DFT results

DFT (r²SCAN) predicts that Mn3Ga2O8 (C2/m) (start: r²SCAN) has a starting DFT (r2SCAN) gap for G0W0 of 1.33 eV.

DFT (r²SCAN) gives FeCrTeO6 (P42nm) (start: r²SCAN) a starting DFT (r2SCAN) gap for G0W0 of 0.98 eV.

DFT (r²SCAN) gives CuFeO3 (R-3) (start: r²SCAN) a starting DFT (r2SCAN) gap for G0W0 of 0.43 eV.

DFT (r²SCAN) predicts that La2MgMnO6 (R-3) (start: r²SCAN) has a starting DFT (r2SCAN) gap for G0W0 of 2.95 eV.